First-principles data

Formula & Space group & Functional & Result \\
\hline
ordered W0.75Mo0.25 & Cmmm, No. 65 & r²SCAN & interband ε2 (0.5 eV) 17; interband ε2 (0.75 eV) 26; interband ε2 (1 eV) 20; interband ε2 (1.25 eV) 17; interband ε2 (1.5 eV) 19; interband ε2 (2 eV) 27 \\
Sr3Cu4Ge4 & Immm, No. 71 & r²SCAN & interband ε2 (0.5 eV) 50; interband ε2 (0.75 eV) 25; interband ε2 (1 eV) 26; interband ε2 (1.25 eV) 15; interband ε2 (1.5 eV) 15; interband ε2 (2 eV) 8.6 \\
Sc2PdGa8 & P4/mmm, No. 123 & r²SCAN & interband ε2 (0.5 eV) 47; interband ε2 (0.75 eV) 40; interband ε2 (1 eV) 40; interband ε2 (1.25 eV) 37; interband ε2 (1.5 eV) 32; interband ε2 (2 eV) 32 \\
ScHf2InC & P4/mmm & r²SCAN & interband ε2 (0.5 eV) 0.41; interband ε2 (0.75 eV) 1.8; interband ε2 (1 eV) 5.1; interband ε2 (1.25 eV) 9.5; interband ε2 (1.5 eV) 10; interband ε2 (2 eV) 14 \\
Sc4MgSb5 & Immm, No. 71 & r²SCAN+rVV10 & interband ε2 (0.5 eV) 29; interband ε2 (0.75 eV) 15; interband ε2 (1 eV) 12; interband ε2 (1.25 eV) 15; interband ε2 (1.5 eV) 17; interband ε2 (2 eV) 15 \\
Ti3Ni2Ru & P4/mmm, No. 123 & r²SCAN & interband ε2 (3 eV) 24; interband ε2 (5 eV) 13 \\
HfPdPt & I4mm & r²SCAN & interband ε2 (3 eV) 11; interband ε2 (5 eV) 14 \\
Mg3Pt12Zn & P4/mmm & r²SCAN & interband ε2 (3 eV) 12; interband ε2 (5 eV) 5.1 \\
Y2TiPt3Si4 & P-4m2, No. 115 & r²SCAN & interband ε2 (3 eV) 11; interband ε2 (5 eV) 8.6 \\
Fe6ZnGe6 & P6/mmm & r²SCAN & interband ε2 (3 eV) 18; interband ε2 (5 eV) 13 \\
Tl3BiTe & P21/m, No. 11 & r²SCAN+rVV10 & interband ε2 (0.5 eV) 6.6; interband ε2 (0.75 eV) 11; interband ε2 (1 eV) 13; interband ε2 (1.25 eV) 24; interband ε2 (1.5 eV) 31; interband ε2 (2 eV) 26 \\
CaMgZn & P4/nmm, No. 129 & r²SCAN & interband ε2 (0.5 eV) 69; interband ε2 (0.75 eV) 35; interband ε2 (1 eV) 21; interband ε2 (1.25 eV) 22; interband ε2 (1.5 eV) 23; interband ε2 (2 eV) 9.1 \\